First-principles data

r²SCAN run on FePd3 [I4/mmm] finished: Poisson's ratio (Hill average) = 0.350, longitudinal speed of sound in a polycrystal = 4.953 km/s, transverse speed of sound in a polycrystal = 2.377 km/s, elastic Debye temperature = 327.1 K
HSE run on W3Pt [Pm-3n] finished: Poisson's ratio (Hill average) = 0.364, longitudinal speed of sound in a polycrystal = 4.784 km/s, transverse speed of sound in a polycrystal = 2.213 km/s, elastic Debye temperature = 297.2 K
WC run on Ba4AsSe3 [#221] finished: Poisson's ratio (Hill average) = 0.286, longitudinal speed of sound in a polycrystal = 3.597 km/s, transverse speed of sound in a polycrystal = 1.970 km/s, elastic Debye temperature = 199.2 K
r²SCAN run on BaTaO3 [#221] finished: Poisson's ratio (Hill average) = 0.279, longitudinal speed of sound in a polycrystal = 6.119 km/s, transverse speed of sound in a polycrystal = 3.389 km/s, elastic Debye temperature = 469.3 K